beta-Si₃N₄, P–C defect pair (P_Si–C_Si), charge 0, spin 1/2, about C1 symmetry, nucleus: Si with 4 N at 1.72 to 1.74 Å, 2.52 Å from the atom with the most spin
functional: DD-PBE0 on HSE06 geometries
atomic spin population (Voronoi partitioning): 0.034 electrons

diamond cubic Si (Fd3̄m), Zn–B defect pair (Zn_Si–B_Si), charge 0, spin 1/2, about Cs symmetry, nucleus: Si with 4 Si at 2.35 to 2.37 Å, 2.35 Å from the atom with the most spin, mean of 2 alike
functional: PBEsol on HSE06 geometries
remark: the ground state is unsure; probably depends on the cell's size
atomic spin population (Voronoi partitioning): 0.029 electrons

HfO2 (Pca21), Si on Hf's site, charge +1, spin 1/2, about C1 symmetry, nucleus: Hf with 7 O at 2.01 to 2.48 Å, 2.48 Å from the atom with the most spin
functional: DFT-HSE06
remark: the electron may be partly the host's own
atomic spin population (Voronoi partitioning): -0.004 electrons
d-orbital spin population in the atom's PAW sphere: -0.003 electrons

3C-SiC (F4̄3m), B replacing Si (B_Si), 3C polytype, charge 0, spin 1/2, about C3v symmetry, nucleus: Si with 4 C at 1.86 to 1.90 Å, 1.86 Å from the atom with the most spin, mean of 3 alike
functional: r2SCAN on HSE06 geometries
atomic spin population (Voronoi partitioning): 0.004 electrons

α-quartz SiO₂, H–Mg defect pair (Hᵢ–Mg_Si), charge 0, spin 1/2, about C1 symmetry, nucleus: Si with 4 O at 1.61 to 1.62 Å, 3.81 Å from the atom with the most spin
functional: DFT-HSE06
atomic spin population (Voronoi partitioning): -0.001 electrons
atomic s spin population ρs (PAW sphere): -0.002 electrons
p-projected spin magnetization within the atom's PAW sphere: -0.004 electrons
d-orbital spin population in the atom's PAW sphere: 0.002 electrons